First-principles data

Compound	System	Method	Remark	Result
non-crystalline SiO2	reaction Si-O + H2S → Si-SH + H-O of one molecule with one Si-O bond, IS, molecule beside a single 1.63 Å bond chosen for low ETS, 4 O around the attacked Si and 2 Si around the leaving O, whose other bond lies at 117° to this one	r2SCAN+rVV10	a learned potential made the glass	internuclear distance r between the attacked silicon and the leaving oxygen 1.63 Å; Si–S distance (attacked atom to the molecule's S) 4.40 Å; distance between the attacking molecule's sulfur and the transferring hydrogen 1.34 Å; distance between the leaving O and the transferred H 3.27 Å
non-crystalline Si4O5N2	reaction Si-O + HF → Si-F + H-O of one molecule with one Si-O bond, product of attack on Si bonded to 2 O and 2 N at one representative 1.61 Å bond, displacing O bonded to 2 Si at 167° to that bond	r2SCAN+rVV10	a learned potential made the glass	internuclear distance r between the attacked silicon and the leaving oxygen 2.61 Å; Si–F distance (attacked atom to the molecule's F) 1.60 Å; distance between the attacking molecule's fluorine and the transferring hydrogen 3.82 Å; distance between the leaving O and the transferred H 0.97 Å